First-principles data

When In at the Zn position (6-fold site) in Zn3Ti3N (space group Fd-3m) (1 out of 12) is calculated with MS-PBEl, the DOS near EF (about ±0.4 eV) is 0.671 states/eV per atom.